| compound | space group | functional | result |
|---|---|---|---|
| Sc2Mg2Ni | I4/mmm | r2SCAN | colour CIELAB (L*) 80; colour CIELAB (a*) 1; colour CIELAB (b*) 6; colour CIELAB (C*) 6 |
| KLiHgS2 | I-4m2 | r2SCAN | nearest neighbours (Hg–S) 2.57 Å; nearest neighbours (Li–S) 2.57 Å; nearest neighbours (K–S) 3.48 Å |
| Ca2Pd4As3 | I-4m2 | r2SCAN | plasma frequency 3.44 eV; rms Fermi velocity 5.02 ×10⁵ m/s; resistivity times mean free path 21.5 ×10⁻¹⁶ Ω m²; lowest plasma frequency 2.30 eV; highest plasma frequency 3.89 eV; resistivity times mean free path along best axis 17.1 ×10⁻¹⁶ Ω m² |
| Sc3RuPt2 | P-3m1 | r2SCAN | absorption of a small sphere in water (400 to 700 nm) 21 μm²/μm³; absorption of a small sphere in water (700 to 1350 nm) 6.6 μm²/μm³ |
| RbHg2InCl8 | P-1 | r²SCAN+rVV10 | energy of formation -1.3 eV per atom |
| SnP2N4 | Cmm2 | r2SCAN | bulk modulus 80 GPa |
| C12H13N3S | P-1 | r²SCAN+rVV10 | energy of formation 0.0 eV per atom |
| Nb6C3N | R3 | r2SCAN | resistivity times mean free path along worst axis 17.6 ×10⁻¹⁶ Ω m² |
| TiCuB | Cmcm | r2SCAN | nearest neighbours (B–B) 1.75 Å; nearest neighbours (Cu–B) 2.26 Å; nearest neighbours (Ti–B) 2.33 Å |
| Ca2YRuO6 | Pc | r2SCAN | mean spins with what they induce (Ru) 3 μB |
| C15 TmAl2 | - | r2SCAN | electrons per atom (filled shells, Tm 5d) 2.2; band centre from the Fermi level (filled shells, Tm 5d) -1.94 eV; electrons per atom (filled shells, Al 3p) 2.3; band centre from the Fermi level (filled shells, Al 3p) -3.24 eV |
| K3PaTe4 | Cmmm | r²SCAN+rVV10 shifted to the HSE06 gap | theoretical onset above band gap 0.37 eV; onset of direct absorption at 10 per μm 2.29 eV; direct absorption at 589 nm 5.1 per μm; efficiency of an ideal solar cell 0.5 μm thick by direct absorption 18.4 % |